DFT results

Nb-for-Ti substitution in amorphous Ru50Ti50, mean over sites by PBEsol on r²SCAN geometries (remark: the same calculation in r2SCAN missed its lab check; a learned potential made the glass; only 1 site gave a value; sites were chosen for an easy hop of the host's atom) → Q − Q_self for the vacancy hop, with Ti as the self-diffusing atom (barrier difference less binding) 0.18 eV
Zr-for-Ti substitution in amorphous Ti42Si8N50, mean over sites by DFT-r2SCAN (remark: not checked against measurements; a learned potential made the glass; other atoms move most in some hops; sites were chosen for an easy hop of the host's atom) → Q − Q_self for the vacancy hop, with Ti as the self-diffusing atom (barrier difference less binding) -0.25 eV